Computed values

Sc₃ZrSn₂ in P4̄m2, #115, Hf substitutional on Zr, 1 in 4 by PET-OMat-S (machine-learned potential) → substitution energy 0.22 eV
NbMo₇ in P4/mmm, #123, W substitutional on Nb, 1 in 4 by MACE-MPA-0 (machine-learned potential) → substitution energy 0.32 eV
Zr₃C₂O in C2/m, #12, F substitutional on O, 1 in 6 by HSE → substitution energy 1.28 eV
Zr₂PS₂ in R3̄m, #166, N substitutional on S, 1 in 14 by MACE-MPA-0 (machine-learned potential) (remark: doubtful: it includes the strain energy of another functional's geometry) → substitution energy 1.20 eV
PdAu in C2/m, Zn substituting for Au, 1 in 18 by PET-MAD-S 1.6 (machine-learned potential) → substitution energy -1.10 eV
MgZn₃O₄ in Cc, #9, Ga substitutional on Zn (site 3 of 3), 1 in 12 by SevenNet-l3i5+D3(BJ) (machine-learned potential) → substitution energy -0.37 eV
Cd6S5Se in P-4m2, Zn substituting for Cd (site 1 of 3), 1 in 12 by GGA-PBEsol → substitution energy -0.29 eV
SbSe in P-3m1, S substituting for Se (site 3 of 3), 1 in 24 by r2SCAN+rVV10 → substitution energy -0.06 eV
BaSrAg2P2 in P-3m1, Te substituting for P, 1 in 8 by r2SCAN+rVV10 → substitution energy 0.06 eV
GeS₂ in P4₂/nmc, #137, Sc substitutional on Ge, 1 in 8 by r2SCAN+D3(BJ) (remark: doubtful) → substitution energy -2.39 eV
BaHfS₃ in Cmmm, #65, O substitutional on S (6-fold site), 1 in 18 by WC (remark: doubtful: it includes the strain energy of another functional's geometry) → substitution energy -2.60 eV
Hg₂Zn₃SeTe₄ in Cm, #8, S substitutional on Te (site 3 of 4), 1 in 12 by r2SCAN+rVV10+SOC (remark: doubtful: it includes the strain energy of another functional's geometry) → substitution energy -0.38 eV
Cs₂GeClBr₅ in I4mm, #107, Si substitutional on Ge, 1 in 4 by r²SCAN → substitution energy -0.84 eV
TaSe₃ in P2₁/m, #11, Fe substitutional on Ta (site 2 of 2), 1 in 8 by MACE-MPA-0 (machine-learned potential) (remark: doubtful: it includes the strain energy of another functional's geometry) → substitution energy 2.65 eV
chalcopyrite CuGaTe₂ in I4̄2d, #122, Mo substitutional on Ga, 1 in 10 by r²SCAN → substitution energy 2.43 eV
orthorhombic FeB₄, Cu substitutional on Fe, 1 in 8 by r²SCAN → substitution energy 2.74 eV